DFT results

single W adatom on β-Si3N4(0001) with 6.0 Si-H and 6.0 NH per nm², not restricted to non-reactive adsorption | PBEsol (remark: the same calculation in r2SCAN+rVV10 missed its lab check; it reacts with the surface, and a lower structure may well be missing) | single-atom adsorption strength relative to the gas-phase atom (higher = more strongly bound) 3.91 eV
gas-phase ion-pair dissociation e⁻ + TeO2F → TeOF⁺ + O⁻ + e⁻ | PBE0-D3(BJ)//ωB97X-D3(BJ) (remark: not checked against measurements) | minimum energy thermochemically required for the reaction at 0 K 10.62 eV
diamond cubic Si, Nb interstitial defect, charge +2, spin 3/2, about Td symmetry, nucleus: Si with 4 Si at 2.35 to 2.36 Å, 6.1 Å from the atom with the most spin, mean of 24 alike | r²SCAN on HSE06 geometries (remark: sensitive to the k-mesh; the isotropic part lacks core polarization) | ²⁹Si isotropic hyperfine coupling constant -1.83 MHz | axial component b of the ²⁹Si hyperfine tensor (A∥ = a + 2b) -0.35 MHz
gas-phase reaction ScCp2(SH) → ScCp2 + SH | a collision-limit estimate on CCSD(T)//PBE0-D3(BJ) (remark: not checked against measurements) | upper limit of log10 k∞ (k∞ in s⁻¹) at 200 °C -24.3 | upper limit of log10 k∞ (k∞ in s⁻¹) at 300 °C -16.9 | upper limit of log10 k∞ (k∞ in s⁻¹) at 400 °C -11.8
amorphous In-Ga-Zn oxide (In:Ga:Zn = 5:1:6), Zn atom (bonded to 4 O; to 5 O without the defect; 3.85 Å from the defect) at an O vacancy holding two H (charge +2; as one H on metal and a hydroxyl; the missing O was bonded to 1 In, 1 Ga and 1 Zn; nearest metals Zn at 1.7 Å, Ga at 2.0 Å, In at 2.8 Å, Zn at 3.3 Å and Zn at 3.3 Å) | LAK on r²SCAN geometries (remark: such values missed their lab check; a learned potential made the glass; the sign means little, as η is near 1) | zinc-67 quadrupolar coupling C_Q -14.7 MHz
gaseous Si(NH2)3, name: triamidosilicon | ωB97M-V without VV10//ωB97X-D3(BJ) | magnitude of the dipole moment 0.25 D
dissociation of CBr2I⁻ into CBr2 and I⁻ in the gas phase | ωB97M-V//ωB97X-D3(BJ) (remark: not checked against measurements) | reaction energy for dissociation at 0 K 1.03 eV
the aqueous reaction CH3C(O)OOH + Ge(SiH3)2(OSiH3)2 → CH3COOH + Ge(SiH3)(OSiH3)3, undissociated molecules at 1 mol/L in pure water, no explicit solvent | r²SCAN-D4/SMD//B3LYP-D4 (remark: checked against only a few measurements) | G(products) − G(reactants) at 25 °C -441.3 kJ/mol